{"formula": "monoclinic HfO2", "sg": "P2_1/c", "case": "complex formed by substitutional aluminum on the hafnium site and substitutional tin on the hafnium site, charge 0, spin 1/2, about C1 symmetry, nucleus: O with 3 Hf at 2.03 to 2.16 Å, 2.92 Å from the atom with the most spin", "xc": "PBEsol on HSE06 geometries", "remark": "a lower, rearranged state exists", "isotropic hyperfine parameter a for ¹⁷O [MHz]": -3.01, "anisotropic ¹⁷O hyperfine coupling constant b (A∥ = a + 2b) [MHz]": -7.00, "¹⁷O quadrupole coupling constant [MHz]": -0.98, "site spin magnetisation (Voronoi-cell integration) [electrons]": 0.044}
{"formula": "outward diffusion of F at the Si/Ti-terminated Ti5Si3(0001) surface", "case": "the most weakly bound atom of an adsorbed layer of 10.4 F atoms/nm² (5 per cell), with the others left on the surface, from its most stable site 2.15 to 4.3 Å deep to that up to 2.15 Å deep", "xc": "rev-vdW-DF2 + harmonic transition-state theory", "remark": "not checked against measurements", "base-10 logarithm of the rate constant in s⁻¹ at 200 °C": 1.2, "base-10 logarithm of the rate constant in s⁻¹ at 300 °C": 3.1, "base-10 logarithm of the rate constant in s⁻¹ at 400 °C": 4.5}
{"formula": "(0001) surface of fluorinated α-Al2O3, 10.2 F atoms/nm²", "case": "ligand transfer F* + AlCl(CH3)2 → CH3* + AlFCl(CH3), which hands CH3 to a top Al atom (originally bonded to 2 O and 2 F; already with 2 CH3 in place of as many F), simulation cell with a 1.37 nm² cross-section parallel to the surface", "xc": "HSE06-D3(BJ)//r²SCAN+rVV10", "remark": "not checked against measurements; a state may be metastable; the starting surface has a lower form", "overall reaction energy for the lowest-energy surface structure found, separated reactants to separated products [eV]": 1.28}
{"formula": "α-quartz SiO2(10-10) surface with 7.6 vicinal Si-OH groups per nm²", "case": "etch step (*O)2SiF2 + HF(g) + H2O(g) → (*O)SiF3 + *OH + H2O(g) (HF breaking the Si-O back bond, with H2O as the proton's relay; once the site has reacted with 1 HF), computational cell spanning 1.31 nm² in the surface plane", "xc": "transition-state theory on RPBE//r²SCAN+rVV10", "remark": "r2SCAN+rVV10 missed its lab check on barriers; a lower path may exist", "log10 of the rate constant in s⁻¹ for passage from the adsorbed state through the TS at 25 °C": -20.3, "log10 of the rate constant in s⁻¹ for passage from the adsorbed state through the TS at 250 °C": -7.0, "log10 of the rate constant in s⁻¹ for passage from the adsorbed state through the TS at 600 °C": 0.0}
{"formula": "bare GaSb(110)", "case": "etch step HF(g) → F (on 1 Ga) + H (on 1 Sb) (HF splitting its H-F bond, starting over Ga and Sb), 1.58 nm² cell", "xc": "RPBE//r²SCAN+rVV10", "remark": "not checked against measurements", "pre-reaction adsorption energy (negative = favorable) [eV]": -0.17, "energy change on forming the product from the separated reactants [eV]": -0.13}
{"formula": "4H-SiC", "case": "complex formed by substitutional vanadium on the silicon site and interstitial carbon, energetically preferred configuration in each charge state", "xc": "HSE06", "remark": "not checked against measurements", "algebraically smallest eigenvalue of Pij, the elastic dipole tensor, in the 0 charge state (positive if the crystal expands) [eV]": 8.7, "P2 (q = 0), elastic dipole tensor eigenvalue with P1 ≤ P2 ≤ P3 (positive for expansion) [eV]": 16.1, "largest eigenvalue of the defect force-dipole tensor at charge 0 (positive when the defect expands the lattice) [eV]": 34.7}
{"formula": "AlH3I(ads) → AlH3(ads) + I(ads) on Al/Cu-terminated η2-CuAl(001) in the b < c < a axis setting", "xc": "r²SCAN+rVV10//rev-vdW-DF2", "remark": "this method puts whole depositions too far uphill", "reaction energy for separately adsorbed reactants and products [eV]": 0.13}
{"formula": "Br/Ir(100) with 13.6 Br atoms nm⁻² adsorbed on the originally clean surface", "case": "reaction 1/2 Br2(g) → Br(surface), simulation cell with a 1.18 nm² cross-section parallel to the surface", "xc": "r²SCAN+rVV10", "remark": "this method missed its lab check; a rebuilt layer, which a real surface needn't reach", "cumulative average reaction energy up to this coverage, starting from zero [eV]": -1.35, "average ΔE of reaction over the coverage range from 10.2 per nm² to the present coverage [eV]": -0.45}
{"formula": "wurtzite AlN", "sg": "P63mc", "case": "Sc on Al's site next to Zr on Al's site, in its lowest form at each charge", "xc": "HSE06", "remark": "its two charges lie on unlike sites or axes; not checked against measurements", "Fermi level above EV at which the stable charge state changes between +1 and 0, for a hydrostatic volume change of -1.5% [eV]": 4.374, "Fermi level above EV at which the stable charge state changes between +1 and 0, for a hydrostatic volume change of +1.5% [eV]": 4.297, "thermodynamic transition level ε(+1/0) relative to the valence band maximum under -2% biaxial strain in the (001) plane [eV]": 4.419, "thermodynamic transition level ε(+1/0) relative to the valence band maximum under +2% biaxial strain in the (001) plane [eV]": 4.213, "thermodynamic transition level (+1/0) relative to the valence band maximum, uniaxial stress along [100] giving -1% strain, energetically preferred orientation [eV]": 4.336, "thermodynamic transition level (+1/0) relative to the valence band maximum, uniaxial stress along [100] giving +1% strain, energetically preferred orientation [eV]": 4.300}
{"formula": "the reaction Rh(CH2CHCH2)(CO)2* → Rh(CH2CHCH2)(CO)* + CO* on Al/Rh-terminated RhAl(110) precovered with 2.0 CH2CHCH2 per nm²", "case": "1.01 nm² cell", "xc": "harmonic transition-state theory on r²SCAN+rVV10//rev-vdW-DF2", "remark": "the same calculation in rev-vdW-DF2 missed its lab check on clean surfaces' barriers; may be too fast, as any rise to the separated fragments isn't counted", "log10 of the rate constant of the forward reaction in s⁻¹ at 200 °C": 10.0, "log10 of the rate constant of the forward reaction in s⁻¹ at 300 °C": 10.6, "log10 of the rate constant of the forward reaction in s⁻¹ at 400 °C": 11.0, "log10 of the reactive sticking coefficient at 300 °C, neglecting site blocking by the layer": 0.0}
{"formula": "bare Ta(110) surface", "case": "reaction OH* → O* + H* (ligand's decomposition on a metal; following H2O → OH* + H), cell cross-section 1.23 nm² parallel to the surface", "xc": "transition-state theory on rev-vdW-DF2//r²SCAN+rVV10", "remark": "not checked against measurements", "log10 of the rate constant in s⁻¹ at 100 °C": 6.0, "log10 of the rate constant in s⁻¹ at 200 °C": 7.5, "log10 of the rate constant in s⁻¹ at 300 °C": 8.5, "log10 of the rate constant in s⁻¹ at 400 °C": 9.2}
{"formula": "wurtzite GaN", "sg": "P63mc", "case": "P on N's site next to a vacancy of N, net spin 0 μB at charge +3 and 1 μB at charge +2", "xc": "HSE06", "remark": "one charge is never the lowest (negative U)", "mass-weighted atomic displacement between the relaxed +3 and +2 charge states [amu^½ Å]": 4.08, "max. atomic displacement, +3/+2 [Å]": 0.28}
{"formula": "rutile GeO2", "case": "substitutional nitrogen on the oxygen site, charge -1, C2v symmetry, local vibrational mode: the only one", "xc": "PBEsol at r²SCAN's lattice", "remark": "its lab check passed, but had no case like this", "vibrational frequency in the harmonic approximation [cm⁻¹]": 979}
{"formula": "GaP", "sg": "F-43m", "case": "interstitial H at the P core of the 30° Shockley partial, Burgers vector 1/6⟨112⟩, line along ⟨110⟩, glide plane (111), core structure: glide set, with its core atoms paired along the line, one defect per 15.4 Å of line", "xc": "HSE06 on r²SCAN geometries", "remark": "the same calculation in r2SCAN missed its lab check in Si; includes the potential of a charged line, which depends on the cell", "binding energy to the dislocation (positive = attractive) at a Fermi level 0.36 eV above the VBM [eV]": 0.32, "binding energy to the dislocation (positive = attractive) at a Fermi level 1.34 eV above the VBM [eV]": 2.12}
{"formula": "bixbyite In2O3", "sg": "Ia-3", "case": "substitutional manganese on the indium site, In site type: 6 × O at mean 2.19 Å, spin polarization 3 μB at q = +1 and 4 μB at q = 0, metastable minimum used for q = +1", "xc": "HISS", "remark": "the host also self-traps holes; such values missed their lab check", "vertical photoluminescence energy for hole capture at charge 0 [eV]": 0.30, "vertical absorption energy for exciting a valence band electron to the defect at charge +1 [eV]": 3.13}
{"formula": "a free-standing (100) film of 6 cation layers cut from monoclinic (P21/c) Hf0.5Zr0.5O2", "case": "Hf and Zr in alternate planes, with 1 × (O replaced by 2 F) on each face per 27 Å² cell", "xc": "r²SCAN+rVV10", "remark": "not checked against measurements", "avg. bond length of surface O (CN = 4) [Å]": 2.22, "average Bader charge of 4-fold coordinated surface O [e]": -1.37}
{"formula": "the reaction 3 MoO2Cl2(g) + 2 (CH3)2NNH2(g) → Mo(s) + 2 MoOCl3(g) + 4 CO(g) + 8 H2(g) + 2 N2(g)", "xc": "RPBE//rev-vdW-DF2", "remark": "this method missed its lab check, putting depositions too far uphill", "reaction energy without zero-point or thermal corrections [eV]": 7.21, "Gibbs reaction energy at 200 °C, all gases at 1 bar each [eV]": -2.00, "Gibbs reaction energy at 300 °C, all gases at 1 bar each [eV]": -3.52, "Gibbs reaction energy at 400 °C, all gases at 1 bar each [eV]": -5.07}
{"formula": "H_Ta defect 3.3 Å beneath the Si-terminated (10-12) surface of TaSi2", "case": "H sitting off-center within the vacancy, E_f of the vacancy included", "xc": "r²SCAN+rVV10 on rescaled rev-vdW-DF2 geometries", "remark": "the same calculation in rev-vdW-DF2 missed its lab check on pure metals", "defect formation energy of substitutional H at Ta site, referenced to gaseous ½ H2 and elemental solid Ta [eV]": 3.61, "segregation energy relative to the equivalent site 4.2 Å below the surface (negative if this site is favored) [eV]": -0.67}
{"formula": "a-InGaZnO (In:Ga:Zn = 3:1:1)", "case": "O atom (bonded to 3 In and 1 Zn at 2.02 to 2.41 Å), no defects, quench #7", "xc": "r²SCAN with semicore states", "remark": "such values missed their lab check; a learned potential made the glass", "oxygen-17 quadrupolar coupling C_Q [MHz]": 2.14}
{"formula": "Pt(111)/wz-Al0.67Sc0.33N(0001)/Pt(111) heterostructure under short-circuit conditions", "case": "8 cation planes thick, ordered alloy with zigzag chains of the rarer cation, fcc Pt strained to fit the film, abrupt single-domain model, with Ga in place of all the outermost cations at its top interface, polarized toward the top interface, at the interface that the polarization points away from", "xc": "r²SCAN+rVV10", "remark": "not checked against measurements", "interface distance d from the film's terminal cations to the electrode's first atomic layer [Å]": 2.58, "buckling of the first electrode layer [Å]": 0.39, "Bader charge per unit area of the electrode half nearer the interface [e/nm²]": 0.65, "mean Bader charge on the outermost nitrogen atoms of the film [e]": -1.83, "furthest extent of the film's nitrogen beyond its last cation layer towards the electrode [Å]": 0.51}
{"formula": "amorphous Al2O3 on β-Ga2O3(-201)", "case": "O atom (bonded to 3 Ga at 1.82 to 1.98 Å; 4.4 Å from the defect's centre; 5.9 Å into the β-Ga2O3 from the interface) at an O vacancy with added 2 H (charge +4; 2.5 Å into the β-Ga2O3 from the interface) in a stack", "xc": "PBEsol ΔSCF on HSE06 geometries", "remark": "atoms' shifts narrowly missed their lab check; one small model of the interface; the glass has partly ordered; includes a wider rearrangement of the stack; atoms move off their sites; the passivant doesn't stay bonded at the defect", "O 1s core-level shift relative to the mean line in defect-free β-Ga2O3 [eV]": 0.55, "initial-state part of the O 1s shift (relative to the mean line inside the β-Ga2O3 without the defect) [eV]": 0.48, "final-state (screening) part of the O 1s shift (relative to the mean line inside the β-Ga2O3 without the defect) [eV]": 0.07}
{"formula": "bare wurtzite ZnO(10-10)", "case": "ligand transfer O* + BF3 → O-BF2* + F*, which hands F to a top Zn atom (originally bonded to 3 O), 1.34 nm² cell", "xc": "ωB97M-V//r²SCAN+rVV10", "remark": "not checked against measurements; a higher saddle may lie on the way; the saddle covers only a later part of the step", "TS energy relative to separated reactants [eV]": -1.46}
{"formula": "diamond-cubic Ge", "sg": "Fd-3m", "case": "Bi on Ge's site next to C on Ge's site, at the measured lattice, charge 0, spin 1/2, about C3v symmetry, nucleus: C with 3 Ge at 2.03 to 2.04 Å and 1 Bi at 2.56 Å, part of the defect and with the most spin", "xc": "r²SCAN on HSE06 geometries", "remark": "in a test radical the isotropic part was over 25% off the all-electron value", "carbon-13 contact hyperfine coupling [MHz]": 201, "b(¹³C) (where A∥ = a + 2b) [MHz]": 31.2}
{"formula": "monoclinic Ga2O3", "case": "complex formed by substitutional iron on the gallium site and substitutional lithium on the gallium site, charge -1, spin 2, on the Ga site with 4 O at a mean 1.84 Å and the Ga site with 6 O at a mean 2.00 Å, about C1 symmetry, nucleus: O with 1 Fe at 1.70 Å, 1 Ga at 2.03 Å and 1 Li at 2.09 Å, 1.7 Å from the atom with the most spin", "xc": "r²SCAN on HSE06 geometries", "¹⁷O quadrupole coupling constant [MHz]": -5.88, "site spin magnetisation (Voronoi-cell integration) [electrons]": 0.198}
{"formula": "initially bare Ru(10-10), after adsorbing 8.7 I per nm²", "case": "removal of one surface atom as RuI3(g), 0.92 nm² cell", "xc": "rev-vdW-DF2//r²SCAN+rVV10", "remark": "not checked against measurements; an upper bound; its electronic state is in doubt; r2SCAN+rVV10's magnetism here may be an artefact", "energy of removal at the most favourable site found, using surface ligands where any are needed [eV]": 6.33}
{"formula": "amorphous Ga-Zn mixed oxide with a molar Ga-to-Zn ratio of 1:5", "case": "O atom (bonded to 4 Zn; 3.26 Å from the defect) at an O vacancy holding two H (charge 0; as two H on metals; the missing O was bonded to 4 Zn; nearest metals Zn at 2.0 Å, Zn at 2.1 Å, Zn at 2.4 Å, Zn at 2.8 Å and Zn at 2.9 Å)", "xc": "r2SCAN", "remark": "such values missed their lab check; a learned potential made the glass; includes a lasting rearrangement of the glass", "oxygen-17 quadrupolar coupling C_Q [MHz]": 2.00, "quadrupolar asymmetry parameter ηQ": 0.55}
{"formula": "a-InGaZnO (In:Ga:Zn = 1:3:6)", "case": "Zn atom (neighbours O at 1.91, 1.99, 2.00 and 2.07 Å; nearest metal Ga at 2.96 Å; 2.43 Å from the defect) at interstitial H (charge +1; as a hydroxyl; nearest metals Zn at 2.3 Å, Zn at 2.4 Å, Zn at 2.5 Å, Zn at 2.6 Å and In at 2.8 Å)", "xc": "HSE06 on r²SCAN geometries", "remark": "such values missed their lab check; a learned potential made the glass; includes a lasting rearrangement of the glass", "electric quadrupole interaction constant C_Q(⁶⁷Zn) [MHz]": 15.9, "quadrupolar asymmetry parameter ηQ": 0.35}
{"formula": "Si(100)(2×1)-F, one F atop each dimer atom", "case": "etch step (*Si)2(*SiF)GeF + HF(g) → (*Si)2GeF2 + *SiHF (HF breaking the Ge-Si dimer bond; Ge in place of the reacting Si atom), simulation cell with a 1.18 nm² cross-section parallel to the surface", "xc": "RPBE//r²SCAN+rVV10", "remark": "not checked against measurements", "pre-reaction adsorption energy, negative for a bound state [eV]": -0.13}